DFT results

Zr₃Rb₂Te₆ (space group C2/m, #12); r2SCAN+rVV10; formation energy per atom: -1.17 eV per atom